First-principles data

Within B2GP-PLYP-D3(BJ)//ωB97X-D3(BJ), gaseous NH2I (name: iodoamine) is found to have a vertical ionization energy of 9.24 eV. Within r²SCAN-D4//ωB97X-D3(BJ), gaseous Te(tBu) (name: (tert-butyl)tellurium) (remark: not checked against measurements) is found to have a vertical ionization energy of 7.94 eV, an adiabatic ionization energy of 7.88 eV, a vertical electron affinity of 1.69 eV, an adiabatic electron affinity of 1.76 eV and an anion vertical detachment energy of 1.77 eV.